Simulation summary

compound & case & theory & remark & result \\
\hline
C-type yttria & pair made of a germanium atom occupying an yttrium lattice site and a calcium atom occupying an yttrium lattice site (GeY–CaY), S = 1/2 center of charge +1 and roughly C1 symmetry, on one Y site coordinated by 6 O at 2.28 Å on average and another by 6 O at 2.28 Å on average & r²SCAN on HSE06 geometries & - & summed spin population Σρ(Ca) 0.00 electrons; summed spin population Σρ(Ge) 0.00 electrons; summed spin population Σρ(O) 1.03 electrons; summed spin population Σρ(Y) -0.02 electrons \\
clean Cu(111) surface & C atom (bonded to 3 H and Si) of intact adsorbed SiMe(NMe2)3, adsorption density 1.14 nm⁻² & RPBE ΔSCF on r²SCAN+rVV10 geometries & its lab check passed, but had no case like this; the hole is probably overscreened in this small cell & binding energy of the C 1s photoemission line (zero at the Fermi level, calibrated using one measured line) 284.72 eV \\
β-silicon nitride & pair made of a silicon antisite on the nitrogen site and an aluminum atom occupying a silicon lattice site (SiN–AlSi), 3-coordinate N site, mean N–Si bond length 1.73 Å, spin-only moments 0 μB (charge 0) and 1 μB (charge -1), charge -1 in a higher-lying local minimum & HISS & one charge is never the lowest (negative U); the pair isn't bound at some charges; such values missed their lab check & emission bandwidth at 0 K for hole capture by a center of charge -1 0.43 eV \\
one Ti atom on free-standing pristine monolayer 1H-WSe2, at 2% biaxial tension & where it lands, in a periodic sheet of 81 atoms & HSE06+rVV10 on r²SCAN+rVV10 geometries & - & HOMO energy relative to the vacuum level on the atom's side -3.85 eV; E$_{LUMO}$ vs. vacuum level on the side with the atom -3.52 eV \\
elementary step N$_{2}$H$_{4}$* → 2 NH$_{2}$* over Ir(211) in the presence of 1.6 coadsorbed acac ligands per nm² & 1.82 nm² cell, acac: acetylacetonate & rev-vdW-DF2 & this method missed its lab check on clean surfaces' barriers; the layer has a lower arrangement that the search missed; the layer rearranges into a higher form than its reference, and a lower one may exist; the search may have missed a lower arrangement of the layer & E$_{TS}$ − E(separately adsorbed products) 2.39 eV \\
surface reaction between adsorbed Rh(acac)2 and O yielding Rh(acac)* and CH$_{3}$C(O)$_{2}$CHC(CH$_{3}$)O* at Rh(100) & acac: acetylacetonate & RPBE//rev-vdW-DF2 & this method puts whole depositions too far uphill & ΔE$_{r}$ (each adsorbed species calculated separately) 0.19 eV \\
baddeleyite (zirconium dioxide) & pair made of hydrogen at an interstitial site and a niobium atom occupying a zirconium lattice site (H$_\text{i}$–Nb$_\text{Zr}$), q = +1, S = 1/2, approximately C1 symmetry & DD-PBE0 on HSE06 geometries & - & summed spin population Σρ(H) 0.02 electrons; summed spin population Σρ(Nb) 0.75 electrons; summed spin population Σρ(O) 0.19 electrons; summed spin population Σρ(Zr) 0.04 electrons \\
a-In-Ga-O (cation ratio In:Ga = 1:5) & In atom (bonded to 5 O; 3.45 Å from the defect) at an O vacancy (charge 0; the missing O was bonded to 3 Ga; nearest metals Ga at 1.5 Å, Ga at 1.6 Å, Ga at 2.3 Å, In at 3.5 Å and Ga at 3.7 Å) & HSE06 on r²SCAN geometries & such values missed their lab check, which had only other elements; a learned potential made the glass & ¹¹⁵In quadrupole coupling C_Q (eQV_zz/h) 245 MHz \\